| Formula | Symmetry | Theory | Result |
|---|---|---|---|
| C12H40As2Mn3N8S8 | P-1 | r2SCAN+rVV10 | elastic constant C45 2.0 GPa; elastic constant C46 -0.7 GPa; elastic constant C56 1.4 GPa |
| Sr2Mn2P2N | C2/m, no. 12 | r2SCAN meta-GGA | elastic constant C46 4.1 GPa |